compound & symmetry & case & theory & result \\
\hline
Se2S & P21 & at 4 GPa & r2SCAN+D3(BJ) & lattice parameter a 3.769 Å; lattice constant b 7.661 Å; cell parameter along the c axis 4.698 Å; D$_{calc}$ 4.653 g/cm3; ⟨d$_{NN}$⟩ 2.219 Å; shortest bond length from Se to its first coordination sphere 2.207 Å \\
Na$_3$Mn$_2$BiO$_6$ & C2/m, #12 & P = 5 GPa & HSE06 hybrid DFT & lattice parameter a 5.698 Å; lattice constant b 9.227 Å; cell parameter along the c axis 5.740 Å; D$_{calc}$ 5.721 g/cm3; ⟨d$_{NN}$⟩ 2.048 Å; shortest bond length from Na to its first coordination sphere 2.218 Å \\